formula & symmetry & system & theory & remark & result & experiment \\
\hline
ScAlAs2 & P4/mmm & - & DFT-PBEsol & - & lowest optical-branch frequency at the BZ center (negative for an imaginary mode) -38.50 cm^-1 & - \\
ordered Ge0.5Si0.5O2 & P2_1 & - & DFT-PBEsol & - & V/N 14.8 Å^3/atom & - \\
CdCu3O4 & P3m1 & - & DFT-PBE & - & density 5.915 g/cm^3; average nearest-neighbor distance ⟨d_NN⟩ 1.989 angstrom; unit-cell edge length a 3.275 angstrom; c-axis lattice parameter 11.09 angstrom; mean distance between the copper site and the 4 closest atoms 1.985 angstrom & - \\
CsCl-type ruthenium aluminide & - & - & SevenNet-0 (machine-learned potential) & - & bulk modulus B_0 177 GPa & bulk modulus 208 GPa \\
AuCuSn8 & C222 & -1% uniaxial strain parallel to [010] & PBE+D3(BJ) & - & near-Fermi-level density of states (DOS, window half-width ≈ 0.2 eV) 0.430 states/eV per atom; elastic strain energy 0.437 meV per atom; uniaxial tensile stress (negative in compression) -0.354 GPa & - \\
ScGe2SbS5 & - & nanosheet & DFT-HSE06 & doubtful & E_vac − E_VBM 5.45 eV & - \\
ordered Ge0.75Si0.25O2 & C2/m & - & DFT-PBEsol & - & V/N 9.1 Å^3/atom & - \\
NbMoN2 & P-3m1 & -2% uniaxial strain along [0001] & DFT-PBE & - & ⟨ε_⊥⟩ 0.521 % & - \\
18R-zinc sulphide & - & - & DFT-PBEsol & - & unit-cell edge length a 3.787 angstrom; c-axis lattice parameter 55.76 angstrom; density 4.205 g/cm^3; average nearest-neighbor distance ⟨d_NN⟩ 2.320 angstrom; minimum distance from Zn to its nearest neighbors 2.319 angstrom; maximum first-shell bond length around zinc 2.325 angstrom & a = 3.82, c = 46.8 Å (15R, hexagonal axes); ZnS (phase not stated): density 4.102 g/cm³ \\
LaAgAl3 & I4mm & - & PET-MAD-S 1.6 (machine-learned potential) & without LO-TO splitting & highest-frequency Γ mode without LO–TO splitting 319 cm^-1 & - \\
ordered WS1.75Se0.25 & P3m1 & +1% equibiaxial strain in (0001) & PBE+D3(BJ) & - & unit-cell edge length a 3.201 angstrom; c-axis lattice parameter 24.35 angstrom; density 7.986 g/cm^3; average nearest-neighbor distance ⟨d_NN⟩ 2.425 angstrom; minimum distance from W to its nearest neighbors 2.409 angstrom; maximum first-shell bond length around tungsten 2.529 angstrom & - \\
Cs2MnCl6 & Fm-3m & - & HSE03 & - & highest spin magnetic moment among all atomic sites 3.238 μB & - \\